DFT results

Na₂NiO₂ in C2/m
functional: r²SCAN+rVV10
net magnetization: 0.0 μ_B/atom

Rb₅TlO₄ in P2₁2₁2
functional: r²SCAN
cell volume per atom: 24 Å3/atom